Computed values

When V3O5F (space group Pmn21) is calculated with classical Monte Carlo in a field (on HSE06's couplings and r2SCAN+U's moments), the peak magnitude of ΔSM per unit volume for μ₀ΔH = 5 T is 40 mJ/(cm³ K) and the maximum magnetocaloric entropy change per unit mass at 5 T is 8.9 J/(kg K).